Calculated properties

(La, Ta) co-doped monoclinic ZrO2 (P21/c) with 3.12% La and 3.12% Ta on the cation sites, 0 GPa, Zr30LaTaO64 quasirandom supercell, single configuration
functional: HSE
remark: not checked against measurements
pseudocubic short-axis length: 5.167 Å
intermediate pseudo-cubic cell parameter: 5.207 Å
longest pseudocubic lattice constant: 5.340 Å

gas-to-solid reaction forming one MoSi2(s) from Mo(C6H6)2(g) and 2 SiH4(g), with 2 C6H6(g) and 4 H2(g) as by-products
functional: optB88-vdW//rev-vdW-DF2
remark: this method missed its lab check, putting depositions too far uphill
electronic energy change of the reaction, ΔE: -2.97 eV
ΔG at 200 °C with each gas at 1 bar: -4.73 eV
ΔG at 300 °C with each gas at 1 bar: -5.08 eV
ΔG at 400 °C with each gas at 1 bar: -5.43 eV

cleavage of the germanium–hydrogen bond by aqueous F⁻ in germanium modeled as a Ge(GeH3)2(OH)–H cluster, 3 extra explicit H2O, [etchant] = 1 M, direct route, no adduct
functional: B3LYP-D4/C-PCM
remark: this method missed its lab check; rough, as its top isn't a saddle; ωB97M-V's barriers for Ge and SiGe are far above those from measured etch rates
ΔG(lower → upper point) at T = 25 °C using the barrier-determining pair from ωB97M-V: 159.3 kJ mol⁻¹

amorphous form of InGaZnO4, Zn atom (bonded to 4 O; to 5 O without the defect; 2.44 Å from the defect) at an O vacancy holding one H (charge +1; as H on metal; the missing O was bonded to 2 Ga and 1 Zn; nearest metals Ga at 1.9 Å, Zn at 2.4 Å, Ga at 2.9 Å, Ga at 3.0 Å and In at 3.5 Å)
functional: r²SCAN
remark: such values missed their lab check; a learned potential made the glass
electric quadrupole interaction constant C_Q(⁶⁷Zn): 26.7 MHz
EFG tensor asymmetry: 0.16

clean Si(001)-2×1, reaction Si2H6(g) → Si2H5* + H* (dissociative adsorption; Si2H5 goes to the P atom and H to the Si atom) at the two atoms of one dimer (bare Si and bare P), 2.36 nm² cell
functional: transition-state theory on r²SCAN+rVV10
remark: this method missed its lab check on barriers
log10 of the rate constant in s⁻¹ from the adsorbed state at 800 °C: 9.3
log10 of the rate constant in s⁻¹ from the adsorbed state at 1000 °C: 9.7

tBuCOOH adsorbed on amorphous Si2N2O with 1.7 NH2, 3.4 OH and 3.4 NH per nm², coverage 0.85 per nm², intact
functional: r²SCAN+rVV10
remark: one small patch, and a learned potential made the glass; the surface is metastable, as it has a lower form
net QTAIM charge of the adsorbate: -0.05 e
vacuum level shift upon adsorption: -0.15 eV

the reaction CHNH2* → NH2* + CH* on Ru(0001)
functional: optB88-vdW//rev-vdW-DF2
remark: the same calculation in rev-vdW-DF2 missed its lab check
ETS − EIS, with the adsorbed reactant as initial state: 0.89 eV

atomic O adsorbed on Pt(111), with a quarter layer of O in fcc hollows (2×2), adsorbate loading of 0.94 per nm²
functional: RPBE
minimum O-Pt distance between adsorbate O and surface Pt: 2.03 Å

bare Si(100), with buckled dimers (p(2×2)), surface Si atom (bonded to 3 Si, and to N of the adsorbate; 0.2 Å below the adsorbate-free surface's top heavy atom) beside intact adsorbed Sn(NMe2)4, coverage 0.85 per nm²
functional: PBEsol ΔSCF on r²SCAN+rVV10 geometries
remark: its lab check passed, but had no case like this; at best metastable, as a reacted form is lower
BE(Si 2p3/2) relative to E_vac of the surface prior to adsorption (single-line experimental calibration): 105.01 eV
Si 2p3/2 BE shift from the substrate signal: 0.67 eV

Si(OH)(OtBu)3 adsorbed on bare Cu(111), undissociated, 0.67 molecules/nm²
functional: rev-vdW-DF2
minimum O-Cu distance between adsorbate O and surface Cu: 2.16 Å

hydrogen-free a-SiOC containing 9 at.% carbon (Si42C10O64 cell), reaction Si-O + H2 → Si-H + H-O of one molecule with one Si-O bond, r(Si–O) = 1.68 Å, θ(Si–O–Si) = 125°, one bond selected for low E_product, attacked Si CN = 3 (O) + 1 (C), leaving O CN = 2 (Si)
functional: r²SCAN+rVV10
remark: the glass is a bond-switching model
ZPE correction to the energy of the reactant complex (relative to the isolated molecule and pristine glass): 0.03 eV
ZPE correction to the TS energy (relative to the gas-phase molecule and the empty glass): 0.10 eV
ZPE-corrected minus uncorrected reaction energy (both measured from the free gas and the empty glass): 0.25 eV

bare (110) face of tungsten, reaction Mo(NtBu)2(NMe2)2 → Mo(NtBu)2(NMe2)* + NMe2* (Mo(NtBu)2(NMe2)2 = bis(tert-butylimido)bis(dimethylamido)molybdenum) at a full inhibitor layer of 3-hexyne (bound by hexyne → C6H9* + ½ H2; 3.4 per nm²), less one molecule per cell,, 1.48 nm² surface unit cell, gas-phase pressure of 10 Pa
functional: transition-state theory on rev-vdW-DF2//r²SCAN+rVV10
remark: not checked against measurements; a higher saddle may lie on the way; a product has no bond to the surface, and might desorb; other bonds change too; the inhibitors move aside, over an unknown barrier; with estimated vibrations
base-10 logarithm of the reverse rate coefficient in s⁻¹ at 250 °C: -16.7

bare (0001) face of cobalt, butanethiol adsorbed, 0.84 nm² surface unit cell, gas-phase pressure of 10 Pa
functional: transition-state theory on r²SCAN+rVV10
log10 of the equilibrium site occupancy (fraction of sites) by the intact molecule at 250 °C, neglecting reactions: 0.0

aqueous [MoO2F(OH)3]³⁻, octahedral, doublet
functional: B3LYP-D4/C-PCM with 12 explicit outer waters
av. Mo–F bond distance: 2.185 Å
mean Mo–oxo bond distance: 1.796 Å
mean Mo–OH bond distance: 2.087 Å
number of hydrogen bonds donated to outer-sphere water molecules: 2
number of hydrogen bonds donated to the solute by outer-shell water molecules: 12

c-C5H5(a) → c-[CCHCHCHCH](a) + H(a) on Al3Ta(110) (Al-terminated)
functional: harmonic transition-state theory on optB88-vdW//rev-vdW-DF2
remark: the same calculation in rev-vdW-DF2 missed its lab check on barriers
log₁₀ of the forward rate constant kf (s⁻¹) at 200 °C: -3.4
log₁₀ of the forward rate constant kf (s⁻¹) at 300 °C: -0.6
log₁₀ of the forward rate constant kf (s⁻¹) at 400 °C: 1.4
log10 of the reverse rate constant in s⁻¹ at 300 °C, per site at unit coverages: 6.0

amorphous indium zinc oxide with an atomic In:Zn ratio of 1:3, O atom (bonded to 1 In and 3 Zn; 3.32 Å from the defect) at an O vacancy (charge 0; the missing O was bonded to 2 In and 2 Zn; nearest metals In at 1.7 Å, Zn at 2.3 Å, In at 2.5 Å, Zn at 2.6 Å and Zn at 3.1 Å)
functional: LAK on r²SCAN geometries
remark: such values missed their lab check; a learned potential made the glass; it may ionize in a larger cell; includes a lasting rearrangement of the glass
¹⁷O quadrupolar coupling constant C_Q: -1.69 MHz

SiGe (space group F-43m) doped with 7.3×10²⁰ cm⁻³ B occupying 3.12% of the Si sublattice, neutral dopants arranged periodically in an ordered alloy, fixed undoped r2SCAN cell, without spin-orbit interaction
functional: TASK on r²SCAN geometries
remark: the same calculation in HSE06 missed its lab check
calculated bandgap shift upon doping, measured between the host-like band edges: -0.019 eV

cubic SrTiO3 in Pm-3m, W on Ti's site
functional: DD-RSH-CAM
remark: spin-orbit coupling matters here, and is left out; less sure for a partly filled d or f shell; a charge may not be stable
(2+/+) double donor level above the valence band: 3.86 eV
(2+/+) double donor level below the conduction band: 0.41 eV
(+/0) donor level above the valence band: 3.93 eV
(+/0) donor level below the conduction band: 0.34 eV

layered hexagonal (held flat) GaN with Zn on 16.7% of the cation sites and Si on 16.7% of the cation sites, stress-free, one quasi-random Ga32Zn8Si8N48 cell
functional: r²SCAN+rVV10
volume per cation: 21.54 Å^3
axial ratio c/a: 1.416

monoclinic hafnium oxide, defect pair of hydrogen in an interstitial position and fluorine in an interstitial position, spin-polarized, total moment 0 μB at charge state 0 and 1 μB at charge state -1
functional: DD-r²SCAN
remark: one charge is never the lowest (negative U); the host also self-traps holes; such values missed their lab check
photoluminescence linewidth at 0 K for recombination of a valence-band hole with the defect in charge state -1: 0.54 eV

tetragonal (P42/nmc) ZrO2 with Lu on 6.25% of the cation sites and compensating vacancies on 1.56% of the O sites, clamped to the polar phase's (111) plane at -2% biaxial strain, in its own lowest orientation, one quasi-random Zr30Lu2O63 cell
functional: r²SCAN+rVV10
average QTAIM atomic charge of Lu: 2.24 e
average QTAIM atomic charge of Zr: 2.69 e
average QTAIM atomic charge of O: -1.35 e

amorphous SiO2 film surface with an areal OH density of 4.1/nm², MoCl5 adsorbed on a full inhibitor layer of ethanol (bound by EtOH + OH* → C2H5O* + H2O; 3.4 per nm²), 1.45 nm² surface unit cell
functional: r²SCAN+rVV10
remark: one patch of a glass that a learned potential made; the slab has a lower form
shortest Cl–H distance between the molecule and an inhibitor (Cl in the molecule, H in the inhibitor): 2.81 Å
vertical position of the precursor's Mo atom relative to the topmost non-hydrogen atom of the unperturbed layer, positive above: 0.0 Å
Bader net charge of the adsorbate: 0.00 e

gaseous Ir(dmae)2, name: bis(2-dimethylaminoethoxo)iridium
functional: ωB97M-V//ωB97X-D3(BJ)
remark: spin-contaminated
cation energy change on optimisation from the neutral molecule's geometry: -0.47 eV

AlH(CH3)2Cl + TiCl3 → Al(CH3)2Cl + TiHCl3 reaction with all species adsorbed on Al-terminated Al3Ti(110)
functional: r²SCAN+rVV10//rev-vdW-DF2
remark: this method puts whole depositions too far uphill; may include the slab's own magnetism; an adsorbate has partly split
reaction energy with each species adsorbed separately: -0.01 eV

gas-phase dissociation MoOCl(OMe)⁻ → MoO(OMe)⁻ + Cl
functional: ωB97M-V//ωB97X-D3(BJ)
remark: not checked against measurements
dissociation energy D_0: 4.89 eV

4H-SiC (P63mc) with Ga on 2.78% of the C sites (1.3×10²¹ cm⁻³), periodic array of neutral dopants, site beside 4 Si (hexagonal), at the undoped r2SCAN lattice, site symmetry 3m, no spin-orbit coupling
functional: LAK on r²SCAN geometries
remark: not checked against measurements; another form is close in energy, and other methods may prefer it
dopant-induced CB edge shift (host-core reference): -0.022 eV
conduction-band-edge spectral weight after doping: 94 %
Ga character at the bottom of the conduction band: 4.0 %
CBM spin splitting (minority − majority): 0.014 eV

ClF3 adsorbed on hydroxylated anatase TiO2(001), with 4.7 terminal OH per nm², coverage 0.78 per nm², intact
functional: RPBE-D3//r²SCAN+rVV10
remark: not checked against measurements; partly dissociated, with a bond stretched by over 18%; the real surface's reconstruction is left out
Ead (negative values indicate attraction to the surface): -0.46 eV

gas-phase reaction Lu(OiPr)3 → Lu(OH)(OiPr)2 + propene
functional: PBE0-D3(BJ)
size of the imaginary frequency along the reaction coordinate at the transition state: 1768 cm-1
C-H distance of the breaking bond at the TS: 1.500 Å
O-C distance of the breaking bond at the TS: 1.750 Å
forming O-H bond length in the transition state: 1.167 Å

ordered InAs0.25P0.75 in P-43m, No. 215, carbon on the phosphorus site, alloy with ordered site occupancies
functional: r²SCAN+rVV10
Bader charge of the C atom in charge state -1: -1.37 e

copper–barium neutral-atom pair in isolation, lowest electronic state found, relative to the separated-atom limit
functional: scalar-relativistic Hartree-Fock
remark: not checked against measurements
potential energy of interaction with the atoms 0.3 Å apart: 9655.8 eV
potential energy of interaction with the atoms 0.35 Å apart: 6502.0 eV
potential energy of interaction with the atoms 0.4 Å apart: 4562.6 eV
potential energy of interaction with the atoms 0.45 Å apart: 3203.6 eV
potential energy of interaction with the atoms 0.5 Å apart: 2292.4 eV
potential energy of interaction with the atoms 0.6 Å apart: 1268.4 eV

2H-tungsten diselenide, cerium on the tungsten site
functional: r²SCAN+rVV10
remark: the spin is unsure
no. of unpaired e⁻ (charge -1): 1
no. of unpaired e⁻ (charge -2): 0.0
Ce site-projected magnetic moment inside the PAW augmentation sphere, defect charge -1: 0.11 μB

gas-phase DEA channel Au(C2H4) + e⁻ → Au⁻ + C2H4
functional: ωB97M-V//ωB97X-D3(BJ)
remark: not checked against measurements; unsure, as CCSD(T) disagrees
thermochemical threshold Eth(0 K): -1.42 eV